Task: estimate the MS-PBEl result for Mo3VS8 (space group No. 63).
Answer: density of states within about 0.4 eV of the Fermi energy 0.318 states/eV per atom